First-principles data

1. (100) beta-AlGaO₃ surface, 20.9 Å thick film: PBEsol ionization energy 7.0 eV
2. (010) Si₂P₂O surface (Cmc2₁), 12.7 Å thick film: PBE0@PBE ionization energy 6.0 eV
3. ZnSnN2 (R3m), (11-20) surface, 5.1 Å film: PBE ionization energy 5.3 eV
4. (010) ordered Ga₀.₅Al₀.₅N surface (Cm), 7.9 Å thick film: revPBE+D3 ionization energy 5.5 eV